Within DFT-r2SCAN, Ba2TaSnO6 (space group No. 123) is found to have a DOS near EF (about ±0.4 eV) of 0.152 states/eV per atom.